Computed values

LDA run on AlB₂N₃ (P3̄m1, No. 164) (remark: doubtful: it includes the strain energy of another functional's geometry) finished: energy of formation = -0.8 eV/atom
AM05 run on RhRu₂Ag (P3m1, No. 156) finished: calculated band gap = 0.0 eV